Computed values

[r2SCAN ΔSCF on r2SCAN+rVV10 geometries] (-111)-oriented monoclinic HfO2 after surface hydroxylation (2.3 × 10¹⁴ terminal and 2.3 × 10¹⁴ bridging OH groups/cm²), surface Hf atom (bonded to 6 O, and to F of the adsorbate; 1.9 Å below the adsorbate-free surface's top heavy atom) beside intact adsorbed CF4, adsorbate coverage of 0.76 per nm² (remark: its lab check passed, but had no case like this; its calibration, in a metal, may not carry over; less sure for a transition metal in a compound): core-level Hf 4f7/2 binding energy (from the vacuum level of the adsorbate-free surface, calibrated to one measured line) = 21.54 eV
[PBEsol ΔSCF on r2SCAN+rVV10 geometries] dried a-SiO2 with strained, exposed Si atoms and 1.4 free OH groups per nm², Hf atom (in C6H16HfN2; bonded to 2 N, and to 3 O of the surface) of reacted Hf(NEtMe)4 (split into C6H16HfN2 (on O and Si) and 2 × C3H8N (on Si)), adsorbate coverage of 0.69 per nm² (remark: its lab check passed, but had no case like this; one small patch, and a learned potential made the glass; the surface is metastable, as it has a lower form; its calibration, in a metal, may not carry over; other products may be lower; less sure for a transition metal in a compound): core-level Hf 4f7/2 binding energy (from the vacuum level of the adsorbate-free surface, calibrated to one measured line) = 21.04 eV